Simulation summary

r²SCAN+rVV10 gives the reaction Ru(PhEt)(Et-chd·H)* + H2 → Ru(Et-chd·H)(H2)* + PhEt (with further changes of bonds) on methylated amorphous SiO2 (a model of SiOCH), with 2.8 Si-CH3 and 1.4 OH per nm², carrying the product of O-H* + Ru(PhEt)(Et-chd) → O-Ru(PhEt)(Et-chd·H)* (surface cell area 1.45 nm²) (remark: not checked against measurements; a lower path may exist; a structure isn't fully relaxed; an unconfirmed saddle; one patch of a glass that a learned potential made; the saddle may be that of another motion; the slab may have a lower form) an activation barrier from the adsorbed state of 1.20 eV and a transition-state energy relative to the separated reactants of 1.15 eV.

r²SCAN+rVV10 gives the reaction GeCl2(g) → GeCl2* (addition to dangling bonds; the Ge atom bridges the two sites) at two neighbouring rebonded atoms at a step's foot (bare Si and bare Si) on otherwise H-passivated Si(001)-2×1 surface with rebonded SB steps (4.73 nm² supercell) (remark: this method missed its lab check on barriers; no saddle was found; other bonds change too) an activation energy from the adsorbed state of 0.37 eV.